Computed values

| crystal | symmetry | method | remark | ΔH_mix relative to RbYCdN2 (P222) and CsYCdN2 (P222) [meV atom⁻¹] |
|---|---|---|---|---|
| CsRbY2Cd2N4 | No. 16 | MACE-MPA-0 (machine-learned potential) | doubtful: the cell and its end members may not have kept one structure | 3.208 |